Calculated properties

Q: What does B3LYP-D4/C-PCM give for the intermediate in the aqueous cleavage of the Ti-N bond of Ti(OH)3-NH2 (a cluster model of the oxidised surface of a nitride of Ti) by H3PO4 (3 further explicit waters, etchant at 1 mol/L, a path on which the metal first binds the new group; at this point: with the bond whole and a new group other than water on the metal)?
A: The r(Ti–N_leaving) is 2.231 Å.

Q: What does rev-vdW-DF2 give for HCl adsorbed on Ni-terminated δ-Ni2Si(100) (axes b < a < c) precovered with 9.6 SiCl per nm² (1.05 nm² cell) (remark: this method missed its lab check on clean surfaces; an adsorbed state may be short-lived; it binds differently on the clean surface)?
A: The adsorption energy penalty vs. the clean surface (positive = weaker binding) is 0.29 eV.

Q: What does rev-vdW-DF2 give for SiH3 adsorbed on the I-precovered Si-terminated C54-TiSi2(111) surface (5.9 I/nm²) (1.36 nm² cell) (remark: this method missed its lab check on clean surfaces; the surface itself rearranges; the layer has a lower arrangement that the search missed)?
A: The E_form using SiH4 gas and H2 gas as references is -0.40 eV and the adsorption energy penalty vs. the clean surface (positive = weaker binding) is 0.00 eV.

Task: estimate the r²SCAN result for an O atom (bonded to 1 In, 1 Ga and 2 Zn; 2.85 Å from the defect) at an O vacancy (charge 0; the missing O was bonded to 3 In and 1 Zn; nearest metals In at 1.9 Å, In at 2.2 Å, Zn at 2.5 Å, In at 2.6 Å and Ga at 3.2 Å) in amorphous 4:1:1 indium-gallium-zinc oxide (remark: such values missed their lab check; a learned potential made the glass).
Answer: ¹⁷O QCC (C_Q) 4.01 MHz and ηQ 0.50

Task: estimate the HSE06+D3(BJ) result for a V_S–F complex near the a-SiO2/1L-MoS2 interface (1.5 Å into the monolayer MoS2 from interface 1) (remark: one site in one model; not checked against measurements).
Answer: passivation ΔE referenced to molecular F2, midgap Fermi level of single-layer MoS2, negative if exothermic -3.51 eV and passivation reaction energy (negative if exothermic) from HF, releasing 1/2 H2 (Fermi level at mid-gap of monolayer MoS2) -0.61 eV

Task: estimate the r²SCAN result for an In atom (bonded to 6 O at 2.05 to 2.60 Å) in amorphous In-Ga-Zn oxide (In:Ga:Zn = 2:1:1) (defect-free, quenched sample 8) (remark: such values missed their lab check, which had only other elements; a learned potential made the glass).
Answer: C_Q (e²qQ/h) of ¹¹⁵In -203 MHz and ηQ 0.54

Task: estimate the r²SCAN result for the recoil ejection of MoH from the surface of H/Mo(110) at a coverage of 21.5 atoms/nm² (kick along the outward normal to the group MoH as a whole with ligands that it shared with its neighbours, which has 10 Mo-Mo, 3 Mo-H and 1 H-Mo bonds to the surface and whose Mo lies 1.17 Å below the highest atom, 0.84 nm² cell at 0 K) (remark: this method missed its lab check on differences between elements' cohesive energies).
Answer: neutral MoH removal energy at frozen geometry 9.06 eV

Q: What does PBEsol on HSE06 geometries give for a nearest-neighbor Ti_Al–H_i pair in aluminum nitride (AlN) (charge -2, spin 1, about Cs symmetry, nucleus: Al with 4 N at 1.83 to 1.91 Å, 3.23 Å from the atom with the most spin, mean of 2 alike) (remark: the isotropic part lacks core polarization)?
A: The isotropic ²⁷Al HFCC is 4.05 MHz and the b(²⁷Al) = (A∥ − A_iso)/2 is 0.49 MHz.

Task: estimate the r²SCAN result for vacancy-compensated Be-doped Pca2₁ ZrO2, Be on 3.12% of cation sites and vacancies on 1.56% of O sites ((111) film at +2% biaxial strain, one quasi-random Zr31BeO63 cell, uniform polarization reversal through the tetragonal structure) (remark: not checked against measurements).
Answer: switching barrier Eb 30.5 meV per formula unit, energy difference between the reversed and initial states at fixed dopant positions 15.5 meV per formula unit and spontaneous polarization Ps (half the switched charge along c) 39.2 μC/cm²

Task: estimate the PBEsol on HSE06 geometries result for an O vacancy with added H (charge +1; 0.7 Å into the amorphous SiO2 from the interface; nearest its centre are H at 1.2 Å, O at 1.3 Å and Si at 1.6 Å) in a stack of SiO2 on 4H-SiC(11-20) (remark: atoms' shifts narrowly missed their lab check; one small model of the interface; the passivant doesn't stay bonded at the defect).
Answer: defect-induced initial-state ΔEB(C 1s) for one atom at a distance of 3.7 Å from the defect center 0.66 eV, defect-induced initial-state ΔEB(O 1s) for one atom at a distance of 3.9 Å from the defect center 0.86 eV, defect-induced initial-state ΔEB(O 1s) for one atom at a distance of 4.0 Å from the defect center 0.55 eV, defect-induced initial-state ΔEB(Si 2p) for one atom at a distance of 4.0 Å from the defect center 0.52 eV, defect-induced initial-state ΔEB(Si 2p) for one atom at a distance of 4.1 Å from the defect center 0.62 eV and defect-induced initial-state ΔEB(O 1s) for one atom at a distance of 4.4 Å from the defect center 0.66 eV

Task: estimate the r²SCAN result for an O atom (bonded to 1 In and 2 Zn; 3.46 Å from the defect) at an O vacancy with one H 2.7 Å away (charge -1; as H on metal; the missing O was bonded to 2 In and 2 Zn; the metals nearest to the vacant site are In at 1.7 Å, Zn at 1.9 Å, In at 2.0 Å, Zn at 2.7 Å and Ga at 3.6 Å) in amorphous 5:1:6 indium-gallium-zinc oxide (remark: such values missed their lab check; a learned potential made the glass; it may ionize in a larger cell; metals trap two of the electrons, and in HSE06 such forms are almost never as stable as charge +1).
Answer: ¹⁷O QCC (C_Q) 2.90 MHz and ηQ 0.82

Task: estimate the HSE06 result for a nearest-neighbor O_P–H_i pair in gallium(III) phosphide (GaP) (charge +1, spin 1/2, about Cs symmetry, nucleus: P with 4 Ga at 2.33 to 2.36 Å, 2.33 Å from the atom with the most spin, mean of 2 alike) (remark: this charge is never the stable one; the isotropic part lacks core polarization).
Answer: isotropic hfcc a(³¹P) 46.6 MHz and ³¹P anisotropic hyperfine coupling constant b (A∥ = a + 2b) 15.2 MHz

Task: estimate the CCSD(T)//ωB97X-D3(BJ) result for the gas-phase ion-pair formation e⁻ + ZnCl2(SMe2) → ZnCl(SMe2)⁺ + Cl⁻ + e⁻ (remark: not checked against measurements).
Answer: thermochemical onset at 0 K 7.04 eV

Q: What does r2SCAN ΔSCF give for the nearest metal to an H on metal at interstitial H (charge -1) in amorphous 2:1:3 indium-gallium-zinc oxide (remark: not checked against measurements; a learned potential made the glass; without the cell's charged background, about 0.2 eV higher per unit of positive charge; some sites aren't minima in HSE06; some sites include a lasting rearrangement of the glass; most sites probably have a lower form)?
A: The Zn 2p XPS binding-energy shift from the element's average in the defect-free film (mean over 17 Zn-occupied sites) is 0.11 eV, the minimum Zn 2p core-level binding-energy shift over 17 Zn sites (relative to the Zn mean in the defect-free film) is -0.52 eV and the highest Zn 2p core-level shift among 17 Zn sites, relative to the mean Zn 2p binding energy of the defect-free film is 0.65 eV.

Task: estimate the r²SCAN result for Ag diffusion by exchange with a vacancy in niobium mononitride (NbN) [No. 187] (on N's site, paired with a vacancy of N) (remark: this method missed its lab check; an upper bound).
Answer: diffusion activation energy at constant vacancy concentration 2.38 eV

Q: What does r2SCAN on r2SCAN+rVV10 geometries give for a surface W atom (bonded to 10 W, and to Al of the adsorbate; level with the adsorbate-free surface's top heavy atom; W-W 2.69 to 3.17 Å, W-adsorbate Al 3.14 Å) beside the adsorbed product of the step AlCl3 → AlCl2* + Cl* on uncovered (110) face of tungsten (coverage 0.88 per nm²) (remark: the product may have lower forms)?
A: The W Bader charge (ground state) is -0.01 e and the W Bader charge (core-hole state, incl. hole charge) is -0.61 e.

Q: What does B3LYP-D4/C-PCM give for the aqueous cleavage of the Si-O bond of SiF3-OAl(OH)3⁻ (a cluster model of a silicate of Al) by water (helped by H3PO4) (3 further explicit waters, etchant at 1 mol/L, associative path) (remark: this method missed its lab check; the vibrations don't confirm a saddle; the metal has fewer neighbors than in many solids, so may react far more easily than its film; the metal may hold too few waters; forms with a further bridge, which can be much lower, were left out)?
A: The Gibbs energy change at 25 °C on going from the structure at the foot of the ωB97M-V barrier to the one at its top is 45.0 kJ mol⁻¹.

Task: estimate the r²SCAN result for a silicon vacancy (V_Si) in the vicinity of the Si(111)-SiO2 interface (0.9 Å into the Si from interface 1, at a site bonded to 1 O + 3 Si) (remark: one site in one model; includes a wider rearrangement of the stack; the carrier is trapped on other atoms nearby; its rebonding leaves an atom further out short of a bond; a broken-symmetry spin state; the same calculation in HSE06 missed its lab check).
Answer: U_eff (q = -1) 0.67 eV

Task: estimate the HSE06 ΔSCF on r2SCAN+rVV10 geometries result for a surface O atom (bonded to H and 2 Zr; donating an H bond to Cl; 0.3 Å below the adsorbate-free surface's top heavy atom) beside intact adsorbed BCl3 on hydroxylated (-111) face of monoclinic-phase ZrO2 bearing 4.5 bridging OH groups per square nanometer (coverage 0.75 per nm²) (remark: its lab check passed, but had no case like this; a bond of the surface opens).
Answer: O 1s core ionization energy (relative to the vacuum level of the surface with no adsorbate, calibrated using one experimental peak) 535.58 eV and O 1s CLS relative to the substrate component 0.94 eV

Task: estimate the LAK on r2SCAN geometries result for a Zn atom (bonded to 4 O; 3.64 Å from the defect) at an O vacancy (charge +2; the missing O was bonded to 3 In and 1 Zn; nearest metals In at 2.3 Å, In at 2.4 Å, In at 2.7 Å, Zn at 2.8 Å and Zn at 3.2 Å) in amorphous oxide of In and Zn in the atomic ratio 1:5 (remark: such values missed their lab check; a learned potential made the glass; the sign means little, as η is near 1).
Answer: C_Q(⁶⁷Zn) 11.9 MHz

Q: What does rev-vdW-DF2//r2SCAN+rVV10 give for a neutral In atom on Al's site in H-covered AlN(000-1) surface (H on three top atoms in four, 1.00 nm² cell) (remark: r2SCAN+rVV10 missed its lab check)?
A: The segregation energy, 6th atomic layer → 2nd atomic layer (negative = favourable) is -0.20 eV and the segregation energy from the sixth to the fourth atomic layer, negative if favourable is -0.13 eV.

Q: What does HSE06 give for Fe_i in zircon (ZrSiO4) (in the lowest form on its migration path) (remark: not checked against measurements)?
A: The relaxation volume in charge state +3 with the Fermi level at the valence band maximum is 12.4 Å^3 and the charge-state +3 relaxation volume, Fermi level pinned to the conduction band edge is 25.6 Å^3.

Task: estimate the PBEsol on HSE06 geometries result for Pt_Ti in rutile titania [No. 136] (charge +1, spin 1/2, about C1 symmetry, nucleus: O with 2 Ti at 1.94 to 2.02 Å and 1 Pt at 1.97 Å, 2.76 Å from the atom with the most spin).
Answer: ¹⁷O hyperfine coupling (Axx + Ayy + Azz)/3 -0.25 MHz, anisotropic ¹⁷O hyperfine coupling constant b (A∥ = a + 2b) -5.48 MHz, ¹⁷O NQCC -6.31 MHz and integrated spin magnetization in the atom's Voronoi volume 0.035 electrons

Task: estimate the rev-vdW-DF2 result for substitutional Ir at a top-layer Si site of the Si-terminated tetragonal MoSi2(112) surface (Ir relaxes off the site) (remark: a whole plane shifted sideways, so it may depend on the slab's size).
Answer: vertical offset of Ir above the highest atoms of the clean substrate -0.03 Å, Ir off-centering distance 0.83 Å, distance between Ir and the closest Si atom 2.35 Å, distance between Ir and the closest Mo atom 2.56 Å, Ir Bader charge -1.23 e and greatest distance moved by a host atom 0.85 Å

Task: estimate the r²SCAN result for an O atom (bonded to 3 Ga; 2.62 Å from the defect) at interstitial H (charge +1; as a hydroxyl; nearest metals Ga at 2.3 Å, Ga at 2.5 Å, Zn at 2.6 Å, Ga at 2.6 Å and Zn at 3.1 Å) in amorphous Ga-Zn oxide (Ga:Zn = 5:1) (remark: such values missed their lab check; a learned potential made the glass).
Answer: ¹⁷O QCC (C_Q) 6.40 MHz and ηQ 0.47

Q: What does HSE06 ΔSCF on r2SCAN+rVV10 geometries give for a C atom (bonded to 3 H and S) of intact adsorbed MeSH on clean Ge(100)-p(2×2) surface with asymmetric dimers (coverage 0.78 per nm²) (remark: not checked against measurements; less sure, as electrons probably drifted into a level that the hole pulls down)?
A: The core-level C 1s binding-energy shift (relative to C bonded to 3 H and S in gaseous MeSH) is -1.04 eV.

Task: estimate the r2SCAN-D4//ωB97X-D3(BJ) result for the gas-phase silylation reaction Cu(acac)2 + SiHCl3 ⟶ Cu(SiCl3)(acac) + H(acac) (Hacac: acetylacetone (enol), acac: acetylacetonate) (remark: not checked against measurements).
Answer: activation enthalpy at 298 K relative to the separated reactants on the doublet surface 105.2 kJ mol⁻¹

Q: What does r2SCAN molecular dynamics give for a PKA on the Ga sublattice of ordered In0.5Ga0.5As (CuAu-ordered zinc blende structure, bonded to 4 As, 144-atom cell at 0 K, kicked along [-0.61 -1 0.69], 12° from pointing at a bonded neighbour, on a line that passes 0.5 Å from the As atom 2.4 Å ahead, one trajectory after a recoil of 15.7 eV)?
A: The potential energy increase ΔU with respect to the ideal lattice after 650.39 fs is 9.09 eV and the potential energy increase ΔU with respect to the ideal lattice after 980.39 fs is 7.83 eV.

Task: estimate the r2SCAN on r2SCAN+rVV10 geometries result for a C atom (bonded to 3 H and O) of intact adsorbed Hf(MeCp)2Me(OMe) on amorphous SiO2 surface at a coverage of 4.1 F atoms per nm² (coverage 0.69 per nm²) (remark: one small patch, and a learned potential made the glass; the surface is metastable, as it has a lower form; partly dissociated, with a bond stretched by over 18%).
Answer: C Bader charge (ground state) 0.46 e, C Bader charge (core-hole state, incl. hole charge) -0.58 e and gain in QTAIM electron population of the adsorbate due to the core hole (exaggerates the charge transfer) 0.10

Q: What does GGA-PBEsol give for a random distribution of interstitial boron in cobalt (Co) [No. 194] (12.0 per 100 lattice sites, begun with parallel moments) (remark: from only two cells; many defects may have changed form on relaxing; a cell changed shape, which a film might not allow)?
A: The RMS atomic displacement from lattice sites is 0.34 Å, the ε₁,max over all cells, relative to the perfect crystal at equal volume, ±2 points is 4.5 % and the average number of Co neighbors per interstitial atom is 7.3.

Q: What does DD-PBE0 on HSE06 geometries give for a nearest-neighbor Ta_Hf–Y_Zr pair in ordered Hf0.5Zr0.5O2 [No. 7] (polar orthorhombic phase, Hf and Zr in alternate (001) planes, charge -1, spin 1/2, about C1 symmetry, nucleus: Hf with 7 O at 2.05 to 2.28 Å, 3.79 Å from the atom with the most spin)?
A: The integrated spin magnetization in the atom's Voronoi volume is 0.004 electrons.

Q: What does HSE06 give for a nearest-neighbor Ta_Sn–Zn_Sn pair in rutile stannic oxide (charge 0, spin 1/2, about Cs symmetry)?
A: The spin population summed over all O atoms is 1.02 electrons, the spin population summed over all Sn atoms is -0.01 electrons, the spin population summed over all Ta atoms is 0.00 electrons and the spin population summed over all Zn atoms is 0.00 electrons.